{"compound": "monoclinic Pd1 S4 Sn1", "space_group": "P2/m", "system": "silver-for-palladium substitution, 12.5% Ag-doped", "method": "r²SCAN+D3(BJ)", "a-axis length [Å]": 5.415, "b lattice parameter [Å]": 3.618, "unit-cell edge length c [Å]": 6.226, "⟨dNN⟩ (dopant site, 6-fold coordination) [Å]": 2.544, "per-atom volume change ΔV/V0 [%]": -0.861}
{"compound": "AlP3", "system": "(10-11) film, about 10 Å thick, with In for the outermost Al", "method": "HSE06", "computed minimum vertical band gap [eV]": 1.660}